Computed values

Ca2Ta2O7 (space group C2/m), Ti on Ta's site, in the growth that favours it most; r2SCAN with HSE06 band edges (remark: further charges may be stable); defect formation energy at the valence band maximum (q = +1) 0.85 eV; defect formation energy at the valence band maximum (q = 0) 2.05 eV; defect formation energy at the valence band maximum (q = -1) 3.35 eV
SiSe2 (space group P21/c, monoclinic); r2SCAN+rVV10; monolayer thickness excluding van der Waals radii 3.40 angstrom; centre-to-centre layer separation in the crystal 6.29 angstrom; shortest interlayer contact distance d_min 3.84 angstrom